Simulation summary

NH2 adsorbed on Ru(0001) precovered with 1.3 (EtCp) per nm², 1.59 nm² cell
functional: r2SCAN+rVV10//rev-vdW-DF2
remark: the same calculation in rev-vdW-DF2 missed its lab check on clean surfaces
reaction energy of formation from gaseous NH₃ and gaseous H₂: -0.65 eV

interstitial H near the interface of amorphous Al2O3 on amorphous SiO2, 1.5 Å into the amorphous SiO2 from interface 2, bonded to 1 O at charge +1, bonded to 1 Al at charge -1, Fermi level at the VBM of amorphous Al2O3, against H2 molecules
functional: HISS
remark: one site in one model; its depth differs with its charge; not checked against measurements
ΔEf, charge state -1: 4.99 eV

F at an interstitial site in amorphous In-Ga oxide (In:Ga = 1:2 at. ratio), at a site where it rests at charge -1 as a fluoride ion, with F bonded to Ga at 1.95 Å, In at 2.13 Å, Fermi level at the conduction band minimum, against ½F2
functional: DFT-r2SCAN
remark: a learned potential made the glass; not checked against measurements; one site in one model
ΔEf (charge -1): -2.87 eV

Si₂ on δ-Ni₂Si(100), Ni-terminated, in the b < a < c axis setting
functional: rev-vdW-DF2
remark: this method missed its lab check
reaction energy of formation from gaseous SiH₄ and gaseous H₂: -1.46 eV

Ti(C₂H₄)F₃/γ-TiAl(110) (Al-terminated)
functional: optB88-vdW//rev-vdW-DF2
remark: the same calculation in rev-vdW-DF2 missed its lab check
energy of formation from Ti(s), CH₄(g), HF(g) and H₂(g): -4.91 eV

interstitial oxygen in low-density amorphous InGaZnO₄ (4.75 g/cm³), at a site where it rests at charge 0 as a peroxide ion, with O bonded to Ga at 1.89 Å, In at 2.15 Å, and O bonded to Zn at 2.05 Å, In at 2.22 Å, Fermi level at the conduction band minimum, against ½O2
functional: DD-PBE0
remark: a learned potential made the glass; not checked against measurements, and a related check on crystals missed; a single hole may be bound too weakly; one site in one model; includes a lasting rearrangement of the glass; a lower form of another sort isn't counted
ΔEf (charge -1): -0.22 eV

O vacancy in the vicinity of the a-InGaZn₄O₇/a-HfO₂ interface, 1.8 Å into the amorphous InGaZn4O7 from interface 1, at a site bonded to 1 Ga + 1 In + 2 Zn, Fermi level at the VBM of amorphous InGaZn4O7, against O2 molecules
functional: DFT-r2SCAN
remark: one site in one model; a lower structure may be missing; not checked against measurements
ΔEf, charge state +2: -0.68 eV

cyclo[C(CH₂CH₃)(SiH₂)CHCHCHCH]* on Ru/Si-terminated CsCl-type RuSi(110)
functional: RPBE//rev-vdW-DF2
remark: the same calculation in rev-vdW-DF2 missed its lab check
formation energy (gas-phase references: CH₄, SiH₄, H₂): 7.78 eV

AlH adspecies on the Al termination of Al₃Ti(110)
functional: r2SCAN+rVV10//rev-vdW-DF2
remark: the same calculation in rev-vdW-DF2 missed its lab check
ΔEf vs. Al(s) and H₂(g): -0.17 eV

peroxo species hosting self-trapped holes (charge state +2) in amorphous In-Ga-Zn-O (cation composition 2:3:1), on atoms within a few Å of an O site at the top of the valence band, originally bonded to Ga at 1.89 Å, Zn at 2.12 Å, In at 2.24 Å, In at 2.33 Å, Fermi level at the conduction band minimum, against the perfect film
functional: HISS
remark: a learned potential made the glass; not checked against measurements, and a related check on crystals missed; one site in one model
ΔEf (charge +2): 5.08 eV

Co(CO)3 adsorbed on Co/Si-terminated CoSi(100)
functional: rev-vdW-DF2
remark: this method missed its lab check; some starts fell apart, so it may be short-lived
energy of formation from Co(s), CH₄(g), H₂O(g) and H₂(g): 3.54 eV

NH₂N* on Mo(111)
functional: RPBE//rev-vdW-DF2
remark: the same calculation in rev-vdW-DF2 missed its lab check
reaction energy of formation from gaseous NH₃ and gaseous H₂: 1.05 eV